{"formula": "ordered BeSiAs1.5P0.5", "sg": "Pm", "xc": "HSE06", "mean atomic volume [A^3/atom]": 18}
{"formula": "CrB-type manganese monoboride", "case": "(001) face, 13.2-Å-thick slab", "xc": "PBEsol", "net magnetic moment μ [μ_B/atom]": 0.9}
{"formula": "Ge2Mg2O8Sn", "sg": "C2/m", "xc": "PBEsol", "harmonic mean of the directional hole effective masses [m0]": 2.859}
{"formula": "NdScGe", "sg": "I4/mmm", "xc": "PBEsol", "net magnetic moment μ [μ_B/atom]": 1.3}
{"formula": "Pb5S3Te2", "sg": "R-3m", "xc": "HSE06", "remark": "doubtful", "average electron effective mass [m0]": 0.17}
{"formula": "CuPd3Y4", "sg": "Pmm2", "case": "Vac_Y^× center (next to 2 Cu and 5 Pd), 32-atom host supercell", "xc": "r²SCAN", "N(E) within ~0.4 eV of E_F [states/eV per atom]": 0.660}
{"formula": "PdTa3", "sg": "Pm-3n", "xc": "WC", "remark": "doubtful: the average over energy may be far from the value at the Fermi level itself, and can even change the other way", "N(E) within ~0.4 eV of E_F [states/eV per atom]": 1.008}
{"formula": "YB4 (yttrium tetraboride)", "sg": "P4/mbm", "case": "Sc_Y center, 1 of 8 replaced", "xc": "PBEsol", "N(E) within ~0.4 eV of E_F [states/eV per atom]": 0.119}